Computed values

CaCdHP [P63mc], biaxial ε_∥ = -1%, (0001) plane
functional: GGA-PBEsol
hole eff. mass (directional harmonic avg.): 0.519 m₀
E_strained − E_unstrained: 1.532 meV per atom
mean in-plane stress (negative in compression): -1.285 GPa

Ca2ScPd4Ge3 [P-4m2]
functional: HSE
bulk modulus B: 93 GPa

Co4Fe2MnNi2 [P3m1]
functional: rVV10
remark: doubtful
density of states within about 0.2 eV of the Fermi energy: 1.415 states/eV per atom
spin polarization near the Fermi level: -29.85 %
maximum site-projected spin moment: 2.108 Bohr magnetons

PSe2Sn [P21/m]
functional: HSE
density of states within about 0.2 eV of the Fermi energy: 0.275 states/eV per atom

Li8Ag [I4/mmm]
functional: r²SCAN
E_form: -0.1 eV/atom

Cu2Ni6Pb11Sn [Pm]
functional: MACE-MPA-0 (machine-learned potential)
E_form: 0.1 eV/atom

O6PbSr2Zr [C2/m]
functional: GGA-PBEsol
E_form: -2.6 eV/atom

AgBa4NiO8 [Cmmm], [100] axis strained uniaxially by -1%
functional: PET-OMat-S (machine-learned potential)
volume: 16 Å^3/atom

C2TaV2 [C2/c]
functional: HSE
density of states within about 0.2 eV of the Fermi energy: 0.358 states/eV per atom
arithmetic mean of the Voigt and Reuss shear moduli: 136.4 GPa
polycrystalline Young's modulus (Hill): 345.5 GPa
ν_H: 0.267
polycrystalline longitudinal elastic wave velocity v_l: 6.792 km/s
polycrystalline transverse sound velocity: 3.829 km/s

C16H4Cl4As4 [P-1]
functional: HSE06+D3(BJ)
remark: doubtful: it includes the strain energy of another functional's geometry
E_form: 0.3 eV/atom

AlFe2V [Fm-3m], biaxial ε_∥ = -0.5%, (001) plane
functional: PET-OMat-S (machine-learned potential)
E_strained − E_unstrained: 0.842 meV per atom
mean in-plane stress (negative in compression): -2.308 GPa

AsCoNi [P4/nmm]
functional: MACE-MPA-0 (machine-learned potential)
volume: 13 Å^3/atom

NiAgBr6 [C2/m]
functional: mBEEF
remark: doubtful: it includes the strain energy of another functional's geometry
E_form: -0.3 eV/atom

Mn2Pd3 [I4/mmm], parallel magnetic moments
functional: GGA-PBEsol
a-axis length: 3.054 Å
c: 15.49 Å
calculated density: 9.868 g/cm^3
⟨d_NN⟩: 2.604 Å

Al3InN2P2 [P3m1]
functional: PET-MAD-S 1.6 (machine-learned potential)
bulk modulus B: 109 GPa

F34Fe7Pb7 [C2/m]
functional: r²SCAN
remark: not the ground state
E_form: -2.6 eV/atom

GeMn3Sn2 [P6/mmm], ferromagnetic (0001) sheets with alternating magnetization
functional: GGA-PBEsol
net magnetic moment μ: 0.0 Bohr magnetons per atom

AsP2Sb3Sc6 [C2/m], biaxial ε_∥ = -0.5%, (010) plane
functional: HSE12s+SOC
calculated VBM–CBM gap: 0.0 eV

orthorhombic BW, under biaxial strain of +2.4% in the (001) plane, other dimensions fixed
functional: PET-OMAD-S (machine-learned potential)
E_strained − E_unstrained: 23.70 meV per atom
mean in-plane stress (negative in compression): 14.57 GPa

AsK3P2 [C2/c], [100] axis strained uniaxially by -0.8%
functional: DFT-LDA
calculated VBM–CBM gap: 0.4 eV

InPaRu2 [Fm-3m], biaxial ε_∥ = -0.8%, (001) plane
functional: rVV10
remark: doubtful: the average over energy may be far from the value at the Fermi level itself, and can even change the other way
density of states within about 0.2 eV of the Fermi energy: 0.804 states/eV per atom
mean carrier speed at the Fermi energy: 1.630 10⁵ m/s

Ni4Pd5 [Immm], [100] axis strained uniaxially by +1%
functional: MEAM (force field)
E_strained − E_unstrained: 0.693 meV per atom
σ (uniaxial, tension positive): 1.632 GPa

Ag3NiRh2 [C2/m]
functional: HSE
volume: 15 Å^3/atom

CPTa3 [Cmcm], lattice parameters set to V3CP values
functional: r²SCAN
⟨d_NN⟩: 2.098 Å
average nearest-neighbor distance at the 2-coordinate Ta site: 2.061 Å

Ag2InSeS2 [Cc], +3% biaxial strain in the (001) plane
functional: MACE-MPA-0 (machine-learned potential)
volume: 27 Å^3/atom

B6NP5 [Pmm2], biaxial ε_∥ = +1.5%, (001) plane
functional: GGA-PBEsol
volume: 11 Å^3/atom

Co5CuNi [I4mm]
functional: HSE
remark: doubtful: it includes the strain energy of another functional's geometry
E_form: 0.0 eV/atom

GaSe [P63/mmc]
functional: PET-OMat-S (machine-learned potential)
total energy with respect to the I4/mmm structure: 50.12 meV per atom

HgMg3Se3Te [R3m]
functional: HSE
calculated VBM–CBM gap: 2.0 eV

MoPtTi [Cmmm]
functional: HSE
lowest zone-center optical phonon frequency (negative if imaginary): 77.39 1/cm

bcc Ar
functional: DFT-LDA
remark: doubtful
hole eff. mass (directional harmonic avg.): 1.887 m₀

MoSSe9Ta4 [R3m], biaxial ε_∥ = +1.2%, (0001) plane
functional: BEEF-vdW
density of states within about 0.4 eV of the Fermi energy: 0.547 states/eV per atom